{"compound": "AlCV2", "space_group": "P6_3/mmc", "system": "Cr substitutional on Al (Cr_{Al})", "method": "PBEsol on r2SCAN geometries", "magnetic moment on the Cr atom [μB]": 1.51}